First-principles data

According to r²SCAN with HSE06 band edges, a N substitutional on O in fresnoite (Ba2TiSi2O8) (on the 2b lattice site at 0.5, 0, 0.37) has a number of unpaired electrons in the +1 charge state of 2, a number of unpaired electrons in the 0 charge state of 1 and a number of unpaired electrons in the -1 charge state of 0.00.

At the DFT-r2SCAN level, Pr3NS3(101) surface [Pnma] (terminated by a half-occupied layer of S over a half-occupied layer of S and Pr) (remark: 4f levels left out) shows a half the trace of the surface stress tensor (tensile positive) of -0.5 N/m.

According to r²SCAN with HSE06 band edges, a N substitutional on O in SrAgAsO4 [Cmcm] (Wyckoff site 8f, x = 0, y = 0.25, z = 0.56) has a transition level ε(+/0) measured from the VBM of 0.81 eV, a transition level ε(+/0) measured down from the CBM of 2.32 eV, a transition level ε(0/−) measured from the VBM of 1.60 eV and a transition level ε(0/−) measured down from the CBM of 1.52 eV.

According to r²SCAN with HSE06 band edges, a C substitutional on N in lithium aluminum nitride [Ia-3] (Wyckoff position 24d at (0.22, 0, 0.25), chemical potential limit that minimizes the defect formation energy) has a defect formation energy ΔH_D,q (q = +2, E_F = E_V) of 1.24 eV, a defect formation energy ΔH_D,q (q = +1, E_F = E_V) of 0.85 eV, a defect formation energy ΔH_D,q (q = 0, E_F = E_V) of 1.84 eV and a defect formation energy ΔH_D,q (q = -1, E_F = E_V) of 3.94 eV.

At the r²SCAN+rVV10 with HSE06 band edges level, a Te antisite on the Cd site in ordered CdTe0.75S0.25 [Pmn21] (Wyckoff position 2a (0, 0.83, 0.46)) shows a number of unpaired electrons in the +2 charge state of 0.00, a number of unpaired electrons in the +1 charge state of 1, a number of unpaired electrons in the 0 charge state of 0.00, a number of unpaired electrons in the -1 charge state of 1 and a number of unpaired electrons in the -2 charge state of 0.00.

According to DFT-HSE06, S vacancy in Cu2MgSiSeS3 [Cm] (site 2a at 0.89 0 0.73) (remark: further charges may be stable) has a transition level ε(2+/0) measured from the VBM of 0.45 eV, a transition level ε(2+/0) measured down from the CBM of 2.24 eV, a transition level ε(0/2−) measured from the VBM of 2.26 eV and a transition level ε(0/2−) measured down from the CBM of 0.43 eV.

At the r²SCAN+rVV10 with HSE06 band edges level, the Se vacancy in CdIn4P4Se [R3m] shows a transition level ε(2+/0) measured from the VBM of 0.28 eV and a transition level ε(2+/0) measured down from the CBM of 0.97 eV.

At the DFT-r2SCAN level, the neutral O vacancy in strontium orthostannate [Cmce] (8e site (0.25, 0.48, 0.25), under O-rich conditions) shows a defect formation enthalpy ΔH_f of 4.75 eV.